Simulation summary

Formula & Symmetry & Case & Functional & Work function φ [eV] \\
\hline
Ga13Co3Rb2(001) & #51 & non-spin-polarized & r2SCAN+rVV10 & 1.55 \\
GaZr2Sb3(001) & #115 & - & r2SCAN meta-GGA & 4.79 \\
LaCo2Al2 & I4/mmm & (001) surface & r2SCAN meta-GGA & 2.49 \\
MnP-type zirconium monotelluride(011) & - & - & r2SCAN meta-GGA & 3.89 \\
Pd3Mn(20-21) & #194 & - & r2SCAN meta-GGA & 4.70 \\
ThY2RbO2N2(0001) & #166 & - & r2SCAN+rVV10 & 2.56 \\
Bi4In3Rh3(111) & #229 & - & r2SCAN+rVV10 & 4.04 \\
ordered RhIn0.5Ga0.5(110) & #123 & - & r2SCAN meta-GGA & 4.60 \\
Al20Zn7Mo9(100) & #12 & - & r2SCAN meta-GGA & 4.47 \\
AuIrZr(001) & #63 & - & r2SCAN meta-GGA & 4.41 \\
zirconium diarsenide(001) & #129 & - & r2SCAN meta-GGA & 5.42 \\
Al2Co(111) & #225 & non-spin-polarized & r2SCAN meta-GGA & 4.30 \\
PtTe6(3-1-21) & #148 & - & r2SCAN+rVV10 & 5.05 \\
Sc2ON(101) & #141 & - & r2SCAN meta-GGA & 2.38 \\
Ir2Si(012) & #62 & - & r2SCAN meta-GGA & 5.07 \\
Co3Se4 & P-3m1 & (0001) surface & r2SCAN+rVV10 & 5.68 \\